Computed values

## N2H4* → NH2NH* + H* on Mo(321) precovered with 12.6 NH/nm², 1.11 nm² cell
harmonic transition-state theory on rev-vdW-DF2 results
remark: this method missed its lab check on clean surfaces' barriers; any barrier to entering the layer is left out
log10 of the probability of reaction per impinging gas molecule at 300 °C, provided the layer does not block it: -0.1

## the reaction cyclo[CH(SiCl3)CHCHCHCH]* → cyclo[CH(SiCl2)CHCHCHCH]* + Cl* on Si/Ti-terminated Ti5Si3(0001)
r2SCAN+rVV10//rev-vdW-DF2 results
remark: not checked against measurements; run without spin, with rev-vdW-DF2's change with spin added; the program warned about an electronic state
ΔE_rxn (species adsorbed separately): -2.84 eV

## amorphous indium gallium zinc oxide with an atomic ratio of In:Ga:Zn = 10:1:1, O atom (bonded to 2 In and 2 Zn at 2.02 to 2.26 Å), non-defective cell, melt-quench realization 6
r2SCAN meta-GGA results
remark: such values missed their lab check; a learned potential made the glass; the sign means little, as η is near 1
¹⁷O quadrupole coupling constant (C_Q): -2.08 MHz
asymmetry ηQ of the quadrupole coupling tensor: 0.97

## vitreous Na2Si2O5, one N2 molecule, guest in the most stable position of one cell, its centre 2.92 Å from the nearest atom of the empty glass, nearest guest–host pair N–Na at 2.46 Å
PBE0-D3(BJ) on r2SCAN+rVV10 geometries results
remark: not checked against measurements; a learned potential made the glass; bonds of the glass change
solution energy (relative to the free gas, negative if bound): -0.29 eV